How well do first-principles methods describe zinc-blende BeSe (F-43m)?

Bulk modulus. Calculations give 75.68 GPa with PET-OMAD-S (machine-learned potential), 79.45 GPa with SevenNet-l3i5 (machine-learned potential), 81.69 GPa with r2SCAN+D4, 75.69 GPa with PBE, 83.8 GPa with LDA, 85.94 GPa with MACE-MPA-0 (machine-learned potential), 87.8 GPa with GFN1-xTB (tight binding), 80 GPa with r²SCAN, 80 GPa with HSE06, 76.72 GPa with PET-MAD-S 1.6 (machine-learned potential), 74.22 GPa with PET-OMat-S (machine-learned potential), 81 GPa with r2SCAN+rVV10, 79.51 GPa with PBEsol and 82 GPa with AFQMC on the volume (with the RPA's size correction and r2SCAN+rVV10's curve). Experiment gives 92.2 GPa and 92 GPa (zincblende).